Computed values

Compound & System & Functional & Remark & Thermochemical threshold at 0 K [eV] \\
\hline
electron-induced dipolar dissociation of gaseous HfCl$_3$(OH) into HfCl$_3$⁺ and OH⁻ & - & ωB97M-V//ωB97X-D3(BJ) & not checked against measurements & 11.86 \\
electron-impact fragmentation of IrO$_2$H gas into the cation Ir(O)H⁺ and the atomic anion O⁻ & - & PBE0-D3(BJ)//ωB97X-D3(BJ) & not checked against measurements & 13.63 \\
dissociative electron capture by gaseous InOI to give InI + O⁻ & - & ωB97M-V//ωB97X-D3(BJ) & not checked against measurements & 0.76 \\
dissociative electron capture by gaseous WClBr to give WBr + Cl⁻ & - & PBE0-D3(BJ)//ωB97X-D3(BJ) & not checked against measurements; a ground state's spin is unsure & 0.97 \\
gas-phase dissociative electron attachment e⁻ + MoCl2(PMe3)2 → MoCl(PMe3)2⁻ + Cl & - & r²SCAN-D4//ωB97X-D3(BJ) & not checked against measurements; a ground state's spin is unsure & 4.01 \\
electron-impact cracking of SiCl(NH$_3$) gas to SiCl⁺ + NH$_3$ + 2e⁻ & - & PBE0-D3(BJ)//ωB97X-D3(BJ) & not checked against measurements & 8.40 \\
gas-phase dissociative ionization e⁻ + B(allyl)Cl2 → BCl2 + allyl⁺ + 2 e⁻ & - & B2GP-PLYP-D3(BJ)//ωB97X-D3(BJ) & not checked against measurements & 11.74 \\
gas-phase dissociative ionization e⁻ + GeCl3(OPh) → GeCl2(OPh)⁺ + Cl + 2 e⁻ & - & r²SCAN-D4//ωB97X-D3(BJ) & not checked against measurements & 11.78 \\
gas-phase dissociative electron attachment e⁻ + Co(CO)(NO)(OH2) → Co(NO)(OH2)⁻ (as loosely held pieces) + CO & - & r²SCAN-D4//ωB97X-D3(BJ) & not checked against measurements & 1.53 \\
the gas-phase dissociative electron attachment e⁻ + SnF(NH2)2 → Sn(NH2)2⁻ + F & - & r²SCAN-D4//ωB97X-D3(BJ) & not checked against measurements & 3.17 \\
dissociative electron ionisation of an isolated GaFBr$_2$ molecule giving neutral GaFBr, Br⁺ and 2 outgoing electrons & - & CCSD(T)//ωB97X-D3(BJ) & not checked against measurements & 15.23 \\
gas-phase dissociative electron attachment e⁻ + InEt2Cl → InEt2⁻ + Cl & - & r²SCAN-D4//ωB97X-D3(BJ) & not checked against measurements & 3.11 \\
the gas-phase ion-pair formation e⁻ + AlMe2(SiH3) → AlMe(SiH3)⁺ + CH3⁻ + e⁻ & - & PBE0-D3(BJ)//ωB97X-D3(BJ) & not checked against measurements & 9.64 \\
ZnCl⁻ + F dissociation channel of electron attachment to an isolated ZnFCl molecule & - & CCSD(T)//ωB97X-D3(BJ) & not checked against measurements & 3.14 \\
gas-phase dissociative ionization e⁻ + SnH3Et → SnH3⁺ + C2H5 + 2 e⁻ & - & r²SCAN-D4//ωB97X-D3(BJ) & not checked against measurements & 10.19 \\
gas-phase ion-pair formation e⁻ + Sn(iPr)(NMe2)2 → Sn(iPr)(NMe2)⁺ + NMe2⁻ + e⁻ & - & ωB97M-V//ωB97X-D3(BJ) & not checked against measurements & 7.88 \\
gas-phase electron–WCl(NH$_2$) collision process yielding the W(NH$_2$)⁺ fragment ion, a neutral Cl atom and 2 free electrons & - & r²SCAN-D4//ωB97X-D3(BJ) & not checked against measurements; a ground state's spin is unsure & 11.49 \\
gas-phase ion-pair formation e⁻ + HfMe(NMe2)2 → HfMe(NMe2)⁺ + NMe2⁻ + e⁻ & - & PBE0-D3(BJ)//ωB97X-D3(BJ) & not checked against measurements & 9.43 \\
fragmentation of an isolated AlH(NH$_2$)$_2$ molecule into AlH(NH$_2$)⁻ and NH$_2$ upon electron attachment & - & ωB97M-V//ωB97X-D3(BJ) & not checked against measurements & 3.67 \\
dissociative electron attachment to gas-phase Mg(NH$_2$) giving NH$_2$⁻ and Mg & - & PBE0-D3(BJ)//ωB97X-D3(BJ) & not checked against measurements & 1.37 \\
dissociative electron ionisation of an isolated TaHF$_4$ molecule giving neutral TaF$_4$, H⁺ and 2 outgoing electrons & - & PBE0-D3(BJ)//ωB97X-D3(BJ) & not checked against measurements & 16.45 \\
the gas-phase dissociative electron attachment e⁻ + LaCl3(SMe2) → LaCl2(SMe2) + Cl⁻ & - & ωB97M-V//ωB97X-D3(BJ) & not checked against measurements & 2.09 \\
NbF$_2$⁻ + F dissociation channel of electron attachment to an isolated NbF$_3$ molecule & - & B2GP-PLYP-D3(BJ)//ωB97X-D3(BJ) & not checked against measurements; a ground state's spin is unsure & 4.68 \\
gas-phase ion-pair formation e⁻ + BMe2(SMe) → BMe2⁺ + SMe⁻ + e⁻ & - & B2GP-PLYP-D3(BJ)//ωB97X-D3(BJ) & not checked against measurements & 8.76 \\
gas-phase dissociative electron attachment e⁻ + SiMe3(dmae) → SiMe2(dmae) + CH3⁻ & dmae: 2-dimethylaminoethoxo & B2GP-PLYP-D3(BJ)//ωB97X-D3(BJ) & not checked against measurements & 3.89 \\
gas-phase dissociative electron attachment e⁻ + GeMe3(SiMe3) → GeMe3 + SiMe3⁻ & - & PBE0-D3(BJ)//ωB97X-D3(BJ) & not checked against measurements & 2.44 \\
dissociative electron capture by gaseous CuCl(PF$_3$) to give Cu(PF$_3$) + Cl⁻ & - & PBE0-D3(BJ)//ωB97X-D3(BJ) & not checked against measurements & 1.38 \\
gas-phase ion-pair formation e⁻ + Me2NNH2 → CH3NNH2⁺ + CH3⁻ + e⁻ & parent molecule: 1,1-dimethylhydrazine & ωB97M-V//ωB97X-D3(BJ) & not checked against measurements & 9.62 \\
gas-phase dissociative electron attachment e⁻ + Ru(MeCp)2 → Ru(MeCp)⁻ + MeCp & - & B2GP-PLYP-D3(BJ)//ωB97X-D3(BJ) & not checked against measurements; a ground state's spin is unsure & 5.80 \\
the gas-phase dissociative electron attachment e⁻ + Al(CF3) → Al + CF3⁻ & - & r²SCAN-D4//ωB97X-D3(BJ) & not checked against measurements & 1.27 \\
fragmentation of an isolated C$_2$H$_5$I molecule into CH$_2$I⁻ and CH$_3$ upon electron attachment & parent molecule: iodoethane & PBE0-D3(BJ)//ωB97X-D3(BJ) & not checked against measurements & 2.75 \\
dissociative ionization of gaseous CdI by electron impact to give Cd + I⁺ + 2 e⁻ & - & PBE0-D3(BJ)//ωB97X-D3(BJ) & not checked against measurements & 11.50 \\